Formula & Case & Theory & Shortest Ti–N bond [Å] & Longest Ti–N bond [Å] & d(Ti–O_ads) [Å] \\
\hline
clean TiN(100) surface & surface Ti atom (bonded to 5 N, and to O of the adsorbate; 0.2 Å above the adsorbate-free surface's top heavy atom) beside intact adsorbed acetone, coverage 0.86 × 10¹⁴ cm⁻² & r²SCAN+rVV10 & 2.13 & 2.32 & 1.83 \\